DFT results

Crystal & Case & Method & Nuclear quadrupole coupling constant C_Q of ⁷³Ge [MHz] & ∫(ρ↑ − ρ↓) dV over the atom's Voronoi cell [electrons] \\
\hline
rutile GeO2 & Ge-site Cu (Cu_Ge), charge -2, spin 1/2, about C2h symmetry, nucleus: Ge with 6 O at 1.79 to 1.93 Å, 3.44 Å from the atom with the most spin, mean of 4 alike & DD-PBE0 on HSE06 geometries & 39.8 & 0.000 \\